Task: estimate the GGA-PBEsol result for rhombohedral perovskite LaGaO3 ((0001) plane strained biaxially by +0.75%).
Answer: cell length a 5.568 angstrom, lattice constant c 13.21 angstrom, ρ 7.211 g cm⁻³, mean nearest-neighbor separation 2.069 angstrom, shortest Ga–neighbor distance in the first coordination shell 1.985 angstrom and maximum first-shell bond length around gallium 1.985 angstrom
Experiment gives unstrained LaGaO3 (perovskite, Pnma) a density of 7.208 g/cm³ (from unit-cell volume). Experiment gives unstrained LaGaO3 (trigonal, R-3c) a = 5.543, c = 13.437 Å.

Q: What does PET-OMAD-S (machine-learned potential) give for CaAl2Si2-type BaCd2As2?
A: The Voigt–Reuss–Hill shear modulus is 26.00 GPa, the Hill-averaged Young's modulus is 65.84 GPa, the elastic constant C11 is 88.88 GPa, the elastic constant C12 is 28.23 GPa, the elastic constant C13 is 28.62 GPa and the elastic constant C33 is 75.29 GPa.

Task: estimate the r²SCAN result for cubic Ni2CuSn (Pm-3m, cubic).
Answer: DOS near E_F (about ±0.4 eV) 0.575 states/eV per atom

Task: estimate the GGA-PBE result for rhombohedral NbTaCSi (R3m, rhombohedral) (lattice parameters set to ZrTaCSi values).
Answer: DOS near E_F (about ±0.2 eV) 0.690 states/eV per atom and mean Fermi speed 4.829 10⁵ m/s

Task: estimate the r²SCAN result for cubic Zn2SmNd (Fm-3m, cubic).
Answer: calculated band gap 0.00 eV

Task: estimate the r²SCAN result for rhombohedral Sn5Se2Te3 (R-3m, rhombohedral).
Answer: formation energy -0.32 eV/atom

Task: estimate the GGA-PBEsol result for Fe6PtNi (P4/mmm) (+1% biaxial strain in the (001) plane).
Answer: V/N 11.8 Å^3/atom

Task: estimate the GGA-PBEsol result for trigonal K3NaS2O8 (P-3m1, trigonal) ((10-10) plane strained biaxially by +2.4%).
Answer: electron effective mass 0.51 m₀